Calculated properties

hybrid DFT (HSE06) predicts that tetragonal YNi2GeP (I4mm, tetragonal) (lattice fixed to that of YRu2GeP) has a calculated band gap of 0.0 eV. hybrid DFT (HSE06) predicts that monoclinic WAlO4 (C2/m, monoclinic) (strained +1.5% in shear between [100] and [010]) has a calculated band gap of 2.3 eV. DFT (r2SCAN) predicts that orthorhombic BaSrCaSiCl2 (Imm2, orthorhombic) has a calculated band gap of 0.4 eV. DFT (LDA) predicts that monoclinic LaAlPAs (Cm, monoclinic) has a calculated band gap of 0.0 eV. BEEF-vdW gives hexagonal Ta2W3CN4 (P-6m2, hexagonal) (lattice fixed to that of Ta2Nb3CN4) a calculated band gap of 0.0 eV. DFT (r2SCAN) gives trigonal BaLaCd2Zn2 (P-3m1, trigonal) (lattice fixed to that of BaLaAu2Zn2) a calculated band gap of 0.0 eV. DFT (LDA) predicts that Sc2C (P-3m1) (+1% biaxial strain in the (0001) plane, other dimensions held) has a calculated band gap of 0.0 eV. When SiO2 (phase not stated) is measured, the band gap is 8.6 eV. DD-r2SCANH predicts that monoclinic SiO2 (C2, monoclinic) has a calculated band gap of 10.6 eV. DD-PBE0 gives InAl2N3 (P3m1) (-1% uniaxial strain along [0001]) a calculated band gap of 2.5 eV. DFT-PBEsol gives tetragonal Mg2CdZnS4 (I-42m, tetragonal) a calculated band gap of 2.3 eV. DD-RSH-CAM gives trigonal Hf2CN4 (P-3m1, trigonal) a calculated band gap of 3.9 eV. DD-PBE0 gives trigonal NaScSe2 (P-3m1, trigonal) a calculated band gap of 2.1 eV.